First-principles data

Crystal & Symmetry & Case & Functional & Remark & Result \\
\hline
ZnO(10-10) (wurtzite, clean surface) & - & surface Zn atom (bonded to 2 O, and to 2 Cl of the adsorbate; 0.2 Å above the adsorbate-free surface's top heavy atom) beside the adsorbed product of the step MoO2Cl* → MoO2* + Cl* (earlier: MoO2Cl2 dissociates at its bond to Cl), coverage = 0.75/nm2 & r2SCAN on r2SCAN+rVV10 geometries & the product may have lower forms & Bader charge of Zn (ground state) 1.26 e; Bader charge of Zn (with the core hole, counting its charge) 1.80 e \\
InGaZnO4 & P2/m & P on O's site, Ga and Zn ordered in rows, charge -1, on the O site with 1 Zn at 1.98 Å and 3 In at 2.15 to 2.17 Å & DFT (r2SCAN) & - & Bader charge of Zn (one atom 2.2 Å from the defect's centre) 1.15 e; Bader charge of In (mean over 3 atoms 2.4 Å from the defect's centre) 1.69 e; Bader charge of O (one atom 3.0 Å from the defect's centre) -1.30 e; Bader charge of O (mean over 3 atoms 3.1 Å from the defect's centre) -1.30 e; Bader charge of O (mean over 2 atoms 3.2 Å from the defect's centre) -1.31 e; Bader charge of O (mean over 5 atoms 3.4 Å from the defect's centre) -1.30 e \\